First-principles data

[HSE06] Y3Pd2Sn3 in P31m, Co substituting for Pd, 1 in 6: density of states within about 0.4 eV of the Fermi energy = 0.379 states/eV per atom
[PBEsol] CaIrSn in P31m, trigonal, neutral Sn-site vacancy (V_Sn), 27-atom simulation cell: density of states within about 0.4 eV of the Fermi energy = 0.472 states/eV per atom